Simulation summary

an Y2Ir5B4(001) slab (space group #69) (terminated by 3 Ir, with YB2 beneath and, on the other side, YB2-terminated, with 2 Ir beneath) was studied in r2SCAN, where its avg. surface energy γs equals 2.43 J/m2 and its average isotropic surface stress (positive = tensile) equals 2.8 N/m.
Te vacancy in Sn2As2Te5 (space group P-3m1) (site 2d at 1/3 2/3 0.42, in the growth that favours it most) was studied in r2SCAN+rVV10 with HSE06 band edges (remark: further charges may be stable), where its formation energy with the Fermi level at midgap equals 1.18 eV.
a K2PdS8O26(010) slab (space group #2) (O-terminated, with O and O beneath) was studied in r2SCAN, where its average surface stress (fxx + fyy)/2 (positive in tension) equals 0.0 N/m.
The W_Hf-Ba_Hf complex in m-hafnium dioxide was studied in r2SCAN, where its complex binding energy ((Ba_Hf–W_Hf)⁺ formed from Ba_Hf⁻ + W_Hf²⁺, positive means attraction) equals 0.89 eV, its complex binding energy ((Ba_Hf–W_Hf)⁰ formed from Ba_Hf²⁻ + W_Hf²⁺, positive means attraction) equals 1.34 eV, its complex binding energy ((Ba_Hf–W_Hf)⁻ formed from Ba_Hf²⁻ + W_Hf⁺, positive means attraction) equals 0.78 eV and its complex binding energy ((Ba_Hf–W_Hf)²⁻ formed from Ba_Hf²⁻ + W_Hf⁰, positive means attraction) equals 0.22 eV.
Within DD-RSH-CAM, a V_P center in Sr2ZnP2 (space group #36) (site 4a at 0 0.44 0.8) (remark: further charges may be stable) is found to have a (2+/+) charge transition level above the VBM of 0.60 eV, a (2+/+) charge transition level below the CBM of 1.07 eV, a (+/0) charge transition level above the VBM of 1.33 eV, a (+/0) charge transition level below the CBM of 0.34 eV, a (0/-) charge transition level above the VBM of 1.57 eV and a (0/-) charge transition level below the CBM of 0.10 eV.
a La2MgPd2(100) slab (space group #127) (terminated by a half-occupied layer of Mg, with Pd beneath) was studied in r2SCAN, where its surface relaxation Δz of the outer Mg atoms (relative to the slab center, outward positive) equals -0.24 Å.
Within r2SCAN with HSE06 band edges, a V_K center in KZn4P3 (space group #166) is found to have a (0/-) charge transition level above the VBM of 0.01 eV and a (0/-) charge transition level below the CBM of 1.19 eV.
Within HSE06, a Li_Mg center in K2MgH4 (space group #139) is found to have a (+/-) charge transition level above the VBM of 1.98 eV and a (+/-) charge transition level below the CBM of 2.53 eV.